crystal	symmetry	case	method	total energy with respect to the P21-ordered phase [meV per atom]
triclinic Pd2TeSeS2	P1	P1 ordering, 44% unlike pairs	GGA-PBEsol	-7.314